Simulation summary

Crystal & Space group & Method & Theoretical band gap [eV] & expt. \\
\hline
KGe3TaO9 & P-6c2 & HSE06 & 5.6 & - \\
potassium hexafluoroaurate & R$\bar{3}$ & r2SCAN & 2.8 & - \\
Na2ZnSiTe4 & I-4 & HSE06 & 2.3 & - \\
ZrO2 & Pnma & DD-r2SCANH with spin-orbit coupling & 6.6 & ZrO2 (phase not stated): band gap 5.8 eV (indirect) \\